When thermal ALD of Rh on Rh(111) from Rh(CH2CHCH2)(CO)2, then H2O2 (doses: 10 Pa for 2 s then 100 Pa for 10 s, with 5 s purges) is calculated with a mean-field microkinetic model on r2SCAN+rVV10//rev-vdW-DF2 (worse than guessing on published processes) (remark: this model missed its lab check; depends on steps whose barriers are unknown; the model has no sink for the precursor's carbon, so any that stays limits growth; the slab's lower magnetic state isn't used), the lowest temperature of the ALD window (scanned from 50 to 400 °C) is 250 °C.
We ran a mean-field microkinetic model on r2SCAN+rVV10//rev-vdW-DF2 (worse than guessing on published processes) on thermal ALD of Ru on Ru(0001) from Ru(C6H6)(chd), then H2O (doses: 10 Pa for 2 s then 100 Pa for 10 s, with 5 s purges, chd: 1,3-cyclohexadiene) (remark: this model missed its lab check; the model has no sink for the precursor's carbon, so any that stays limits growth; near this end, growth that counts as self-limited may still rise with the dose) and found that its lowest temperature of the ALD window (scanned from 50 to 400 °C) is 350 °C.